Simulation summary

Task: estimate the PET-OMAD-S (machine-learned potential) result for CsAg3Br4 in Pm-3m.
Answer: Debye temperature (elastic) 126.5 K

Q: What does PBEsol give for Au5Nb in Cmmm?
A: The Debye temperature (elastic) is 182.0 K.